First-principles data

| crystal | space group | case | lab value | method | remark | result |
|---|---|---|---|---|---|---|
| Ru7Co | Im-3m | - | - | PET-OMat-S (machine-learned potential) | - | formation energy 0.58 eV atom⁻¹ |
| RuCo₃Si₈ | Cmmm | 10 GPa | - | DFT (r2SCAN) | - | theoretical Eg 0.00 eV |
| HgInGaTe4 | I-4 | - | - | DFT (r2SCAN) | - | volume 34.9 A^3/atom |
| Hf₃ZrO₈ | P4̄m2 | (001) plane strained biaxially by +2.4% | - | MS2 | - | electron effective mass 0.89 m0 |
| TlCl | Fm3̄m | [110]–[001] shear strain: +0.75% | unstrained TlCl (Pm-3m): smallest direct gap = 3.42 eV | DFT (LDA) | - | theoretical minimum direct band gap 2.286 eV |
| CuAuO₂ | R3̄m | 6 GPa | - | PET-OMat-S (machine-learned potential) | - | volume 11.7 A^3/atom |
| GaInAsSb | P3m1 | - | - | SevenNet-l3i5 (machine-learned potential) | - | formation energy -0.21 eV atom⁻¹ |
| MoHfTe4 | P-6m2 | - | - | PET-OMat-S (machine-learned potential) | doubtful: it includes the strain energy of another functional's geometry | formation energy -0.43 eV atom⁻¹ |
| Cd₂SSe | Cm | - | - | DFT (LDA) | - | volume 25.9 A^3/atom |
| SrFe₂PbO₆ | P4/mmm | 8 GPa | - | DFT (r2SCAN) | - | density of states within about 0.2 eV of the Fermi energy 0.173 states/eV per atom; spin polarization around the Fermi energy -16.59 %; max. atomic spin moment ms 3.080 μB |
| cubic SrTiO₃ | Pm3̄m | 1.5 GPa | SrTiO3 (cubic perovskite, Pm-3m) at ambient pressure: smallest direct gap = 3.75 eV | PBEsol0 | - | theoretical minimum direct band gap 4.324 eV |
| Fe3Co2Pt | P4/mmm | - | - | DFT (PBE) | - | density of states within about 0.2 eV of the Fermi energy 0.730 states/eV per atom; spin polarization around the Fermi energy -57.07 %; max. atomic spin moment ms 2.864 μB |
| KEuPd5Cu5 | Cmm2 | +0.75% biaxial strain in the (001) plane | - | DFT (PBEsol) | doubtful | density of states within about 0.4 eV of the Fermi energy 0.739 states/eV per atom; spin polarization around the Fermi energy 54.32 % |
| AuCu3-type LaSn₃ | - | - | - | DFT (r2SCAN) | doubtful | density of states within about 0.2 eV of the Fermi energy 0.558 states/eV per atom; average band velocity magnitude at EF 6.595 10⁵ m/s |
| KVAl₁₀O₁₇ | Cm | - | - | PBE+U | - | volume 11.2 A^3/atom |
| Y₂Ni₂SiTe | R3m | - | - | AM05 | - | theoretical minimum direct band gap 0.763 eV |